Task: estimate the PBEsol on r2SCAN+rVV10 geometries result for a free-standing ZrO2 slab (parent phase: monoclinic P21/c, orientation: (011), cation layers: 8) (with 3 adsorbed NH3 per face in a 38 Å² surface unit cell) (remark: not checked against measurements; sensitive to the arrangement of H).
Answer: vacuum-level difference ΔE_vac between the two sides (absolute value) 0.00 eV

Task: estimate the r2SCAN+rVV10 result for a T-phase (P42/nmc) HfO2 (110) film with 6 layers of metal ions and vacuum on both sides (top and bottom surfaces each with 2 HF added per 26 Å², Miller indices of the 3.6 × 3.6 × 5.2 Å cell) (remark: not checked against measurements; it may have no barrier to the lower form; sensitive to the arrangement of H; only metastable).
Answer: vacuum-level difference ΔE_vac between the two sides (absolute value) 0.00 eV

Task: estimate the LDA on r2SCAN+rVV10 geometries result for a free-standing Hf0.5Zr0.5O2 slab (parent phase: monoclinic P21/c, orientation: (111), cation layers: 5) (alternating planes of hafnium and zirconium, uptake of 2 H2O per 49 Å² cell on each face) (remark: not checked against measurements; sensitive to the arrangement of H).
Answer: vacuum-level difference ΔE_vac between the two sides (absolute value) 0.04 eV

Q: What does HSE06 on r2SCAN+rVV10 geometries give for an unsupported 4-cation-layer slab model of the rutile (P42/mnm) TiO2 (110) surface ((2×1) surface cell of 38 Å², 1 H2O adsorbed per side) (remark: not checked against measurements; sensitive to the arrangement of H)?
A: The vacuum-level difference ΔE_vac between the two sides (absolute value) is 0.01 eV and the Δ(E_vac − E_VBM) relative to the bare film (bulk VBM, mean of the two faces) is -1.14 eV.

Task: estimate the PBEsol on r2SCAN+rVV10 geometries result for a free-standing (100) film of 6 cation layers cut from body-centred tetragonal (P42/mnm) GaN (2 H2O adsorbed per side per 35 Å², (2×1) surface unit cell, indices of the 5.5 × 5.5 × 3.2 Å bulk cell) (remark: not checked against measurements; sensitive to the arrangement of H).
Answer: vacuum-level difference ΔE_vac between the two sides (absolute value) 0.01 eV

Task: estimate the r2SCAN+rVV10 result for a free-standing α-Al2O3(11-20) slab (corundum, R-3c) with 6 cation layers (top and bottom surfaces each with 2 HCl added per 36 Å², Miller indices of the 4.8 × 4.8 × 13.0 Å cell) (remark: not checked against measurements; sensitive to the arrangement of H).
Answer: vacuum-level difference ΔE_vac between the two sides (absolute value) 0.01 eV and Δ(E_vac − E_VBM) relative to the bare film (bulk VBM, mean of the two faces) 0.05 eV

Task: estimate the LDA on r2SCAN+rVV10 geometries result for an unsupported w-AlN(11-20) film (P6_3mc, 10 cation layers) (with 3 adsorbed H2O per face in a 27 Å² surface unit cell) (remark: not checked against measurements; sensitive to the arrangement of H).
Answer: vacuum-level difference ΔE_vac between the two sides (absolute value) 0.00 eV

Task: estimate the PBEsol on r2SCAN+rVV10 geometries result for a free-standing (01-11) film of 6 cation layers cut from hexagonal (P-3m1) La2O3 (3 H2O adsorbed per side per 55 Å², (2×1) surface unit cell, indices of the 3.9 × 3.9 × 6.1 Å bulk cell) (remark: not checked against measurements; sensitive to the arrangement of H).
Answer: vacuum-level difference ΔE_vac between the two sides (absolute value) 0.00 eV